DFT results

When CH₃OH(ads) → CH₃(ads) + OH(ads) on HfSi(210) (Si termination, cell axes b < c < a) is calculated with RPBE//rev-vdW-DF2, the activation energy (Ea) relative to the adsorbed reactant state is 1.21 eV and the saddle-point energy with respect to the gaseous reactant is 0.60 eV. When the reaction Sc(Me-amd)Cp2* → Sc(Me-amd)(Cp)* + (Cp)* on Al/Sc-terminated Al3Sc(111) precovered with 3.4 C2H5 per nm² (2.03 nm² cell, Me-amd: N,N'-dimethylacetamidinate) is calculated with RPBE//rev-vdW-DF2 (remark: the reactant is unbound in this method, so this means little), the activation energy (Ea) relative to the adsorbed reactant state is 2.42 eV. We ran RPBE//rev-vdW-DF2 on the elementary step AlH₃I* → AlH₂I* + H* on the Al/Cu-terminated η2-CuAl(001) surface, with cell axes ordered b < c < a and found that its activation energy (Ea) relative to the adsorbed reactant state is 0.80 eV. We ran r2SCAN+rVV10//rev-vdW-DF2 on the reaction SiHCl3* → SiHCl2* + Cl* on Si-terminated C54-TiSi2(111) precovered with 13.2 F per nm² (1.36 nm² cell) (remark: the same calculation in rev-vdW-DF2 missed its lab check on clean surfaces' barriers; the surface itself rearranges; the layer rearranges into a lower form than its reference; counts from the reactant's rearranged layer; the search may have missed a lower arrangement of the layer; may include a further rebuilding of the surface; the layer is metastable; further bonds break past the saddle) and found that its activation energy (Ea) relative to the adsorbed reactant state is 2.82 eV. When the reaction Ir(MeCp)(cod)* → Ir(MeCp)* + cod* on Ir(100) (cod: 1,5-cyclooctadiene) is calculated with optB88-vdW//rev-vdW-DF2 (remark: the same calculation in rev-vdW-DF2 missed its lab check; the path may rise further; only an estimate, as no saddle converged), the activation energy (Ea) relative to the adsorbed reactant state is 1.62 eV and the saddle-point energy with respect to the gaseous reactant is -0.09 eV. We ran RPBE//rev-vdW-DF2 on Si₂Cl₆* dissociation to SiCl₂SiCl₃* and Cl* on the Co/Si-terminated CoSi(100) surface at a preadsorbed Co coverage of 20.5 nm⁻² (in-plane cell area 1.17 nm²) (remark: it may split as it lands; further bonds break past the saddle; the reactant is unbound in this method, so this means little) and found that its activation energy (Ea) relative to the adsorbed reactant state is 0.30 eV. When the reaction CH3OH* → CH3O* + H* on Mo(110) precovered with 4.5 N(CH3)2 per nm² (1.12 nm² cell) is calculated with optB88-vdW//rev-vdW-DF2 (remark: the same calculation in rev-vdW-DF2 missed its lab check on clean surfaces' barriers; the layer rearranges into a higher form than its reference, and a lower one may exist), the activation energy (Ea) relative to the adsorbed reactant state is 0.26 eV and the transition-state energy relative to the separately adsorbed products is 1.95 eV. We ran rev-vdW-DF2 on the reaction Ru(cymene)(chd)* → Ru(cymene)* + chd* on Ru(0001) precovered with 10.1 H per nm² (1.59 nm² cell, chd: 1,3-cyclohexadiene, cymene: p-cymene) (remark: this method missed its lab check on clean surfaces' barriers; the layer rearranges into a higher form than its reference, and a lower one may exist; the search may have missed a lower arrangement of the layer; the path may rise further; only an estimate, as no saddle converged) and found that its activation energy (Ea) relative to the adsorbed reactant state is 1.21 eV. When Si₃H₈* dissociation into SiH₃SiHSiH₃* and H* on the Si-terminated (112) surface of tetragonal MoSi₂ with 6.5 preadsorbed Br atoms per nm² (in-plane cell area 1.24 nm²) is calculated with RPBE//rev-vdW-DF2 (remark: the surface itself rearranges; the layer has a lower arrangement that the search missed; the layer rearranges into a higher form than its reference, and a lower one may exist; the reactant is unbound in this method, so this means little), the activation energy (Ea) relative to the adsorbed reactant state is 2.25 eV. When Al(C₂H₅)₃* dissociation into Al(C₂H₅)₂* and C₂H₅* on the Al/Ru-terminated RuAl(110) surface is calculated with rev-vdW-DF2 (remark: this method missed its lab check), the activation energy (Ea) relative to the adsorbed reactant state is 0.34 eV and the saddle-point energy with respect to the gaseous reactant is -2.04 eV. We ran rev-vdW-DF2 on the elementary step SiH₄* → SiH₃* + H* on the Si termination of Mo₃Si(110) at 8.9 nm⁻² Cl precoverage (in-plane cell area 1.35 nm²) (remark: this method missed its lab check on clean surfaces' barriers; the layer rearranges into a higher form than its reference, and a lower one may exist) and found that its activation energy (Ea) relative to the adsorbed reactant state is 1.08 eV, its transition-state energy relative to the separately adsorbed products is 0.53 eV and its saddle-point energy with respect to the gaseous reactant is 0.91 eV. We ran RPBE//rev-vdW-DF2 on the reaction Ti(N(CH3)2)2Cl2* → Ti(N(CH3)2)Cl2* + N(CH3)2* on Al-terminated Al3Ti(110) precovered with 5.0 C2H5 per nm² (in-plane cell area 1.4 nm²) (remark: the barrier may be too high, as the path starts above the reactants' lowest state; the saddle has no imaginary mode on a rigid slab; the program warned about an electronic state; the layer rearranges into a higher form than its reference, and a lower one may exist; the reactant is unbound in this method, so this means little) and found that its activation energy (Ea) relative to the adsorbed reactant state is 4.02 eV. When loss of one F atom from adsorbed SiF₃CH₃ to the surface, forming SiF₂CH₃* and F*, on Si-terminated Mo₅Si₃(110) is calculated with optB88-vdW//rev-vdW-DF2 (remark: the same calculation in rev-vdW-DF2 missed its lab check), the activation energy (Ea) relative to the adsorbed reactant state is 1.01 eV and the saddle-point energy with respect to the gaseous reactant is 0.61 eV. We ran optB88-vdW//rev-vdW-DF2 on the reaction Ti(CH3)(NH2)Cp2* → Ti(NH2)Cp2* + CH3* on N/Ti-terminated TiN(100) (remark: the same calculation in rev-vdW-DF2 missed its lab check; only an estimate, as no saddle converged) and found that its activation energy (Ea) relative to the adsorbed reactant state is 0.40 eV. We ran rev-vdW-DF2 on the reaction CH3OH* → CH3O* + H* on Rh(211) precovered with 1.7 (Cp) per nm² (1.78 nm² cell) (remark: this method missed its lab check on clean surfaces' barriers; the search may have missed a lower arrangement of the layer) and found that its activation energy (Ea) relative to the adsorbed reactant state is 0.56 eV and its transition-state energy relative to the separately adsorbed products is 1.17 eV. We ran rev-vdW-DF2 on the reaction Co(EtCp)2* → Co(cyclo[C(CHCH3)CHCHCHCH])(EtCp)* + H* on Si-terminated CoSi2(111) precovered with 5.4 Cl per nm² (in-plane cell area 1.49 nm²) (remark: this method missed its lab check on clean surfaces' barriers; includes a transfer of charge that depends on the cell, and is probably overstated) and found that its activation energy (Ea) relative to the adsorbed reactant state is 1.29 eV. When the reaction Ni(tmeda)Cl2* → Ni(tmeda)Cl* + Cl* on Ni/Si-terminated NiSi(010) (axes b < a < c) (tmeda: tetramethylethylenediamine) is calculated with r2SCAN+rVV10//rev-vdW-DF2 (remark: the same calculation in rev-vdW-DF2 missed its lab check; may be bound too weakly, as this method favours another spin; the barrier may be too low, as DFT didn't follow the whole path; it probably has a faster way to split), the activation energy (Ea) relative to the adsorbed reactant state is 0.06 eV and the saddle-point energy with respect to the gaseous reactant is -2.52 eV. When the elementary step BH₂OCH(CH₂N(CH₃)₂)(CH₃)* → BH₂* + dmap* over Ni(111) (dmap: 1-dimethylamino-2-propoxide) is calculated with r2SCAN+rVV10//rev-vdW-DF2 (remark: the same calculation in rev-vdW-DF2 missed its lab check; a lower, chelated state may have been missed), the activation energy (Ea) relative to the adsorbed reactant state is 0.89 eV. When the reaction HfH(NH2)CpCl* → HfH(NH2)Cl* + (Cp)* on Hf/N-terminated HfN(100) is calculated with RPBE//rev-vdW-DF2, the activation energy (Ea) relative to the adsorbed reactant state is 1.85 eV. When the bond-breaking step that turns adsorbed SiIOCH(CH₃)₂ into adsorbed SiOCH(CH₃)₂ plus iodine adatom on Si/Ti-terminated Ti₅Si₃(0001) is calculated with r2SCAN+rVV10//rev-vdW-DF2 (remark: the same calculation in rev-vdW-DF2 missed its lab check; run without spin, with rev-vdW-DF2's change with spin added; the program warned about an electronic state), the activation energy (Ea) relative to the adsorbed reactant state is 0.87 eV. We ran optB88-vdW//rev-vdW-DF2 on the reaction Al(CH3)* → Al* + CH3* on Al/Cu-terminated θ-CuAl2(101) (remark: the same calculation in rev-vdW-DF2 missed its lab check) and found that its activation energy (Ea) relative to the adsorbed reactant state is 0.76 eV. When the reaction Al(CH3CH(CH2)CH3)(Me-amd)* → Al(Me-amd)* + CH3CH(CH2)CH3* on Al-terminated NiAl(100) (Me-amd: N,N'-dimethylacetamidinate) is calculated with rev-vdW-DF2 (remark: this method missed its lab check), the activation energy (Ea) relative to the adsorbed reactant state is 1.62 eV. We ran RPBE//rev-vdW-DF2 on NH₂NH* dissociation to NH₂N* + H* at the (111) surface of platinum and found that its activation energy (Ea) relative to the adsorbed reactant state is 1.30 eV. We ran optB88-vdW//rev-vdW-DF2 on SiHCl₃* → SiHCl₂* + Cl* on TaSi₂(101̄2), Si-terminated, 7.9 CH₃ nm⁻² precoverage (in-plane cell area 1.53 nm²) (remark: the same calculation in rev-vdW-DF2 missed its lab check on clean surfaces' barriers; the surface itself rearranges; the layer has a lower arrangement that the search missed; the barrier may be too high, as the path starts above the reactants' lowest state; the layer rearranges into a higher form than its reference, and a lower one may exist; the barrier may be too low, as DFT didn't follow the whole path) and found that its activation energy (Ea) relative to the adsorbed reactant state is 1.81 eV. When the reaction (Cp)* → cyclo[CCHCHCHCH]* + H* on Al-terminated D023-ZrAl3(110) is calculated with RPBE//rev-vdW-DF2, the activation energy (Ea) relative to the adsorbed reactant state is 1.41 eV. We ran optB88-vdW//rev-vdW-DF2 on AlCl₃F* ⟶ AlCl₃* + F* on a 8.6 nm⁻² F-precovered, Al-terminated Al₃Ta(110) surface (in-plane cell area 1.4 nm²) (remark: the same calculation in rev-vdW-DF2 missed its lab check on clean surfaces' barriers; the surface itself rearranges; an adsorbed state may be short-lived; only an estimate, as no saddle converged) and found that its activation energy (Ea) relative to the adsorbed reactant state is 1.85 eV. When Ta(NH₂)F₅* dissociation to Ta(NH₂)F₄* + F* over ε-TaN(101̄1) with N termination is calculated with rev-vdW-DF2 (remark: this method missed its lab check; a bond is so stretched that an adsorbate may be little more than its pieces), the activation energy (Ea) relative to the adsorbed reactant state is 0.08 eV.